Simulation summary

Within r2SCAN+rVV10, Cs3La2PuS6 (C2/m) is found to have a volume per atom of 32 Å^3/atom.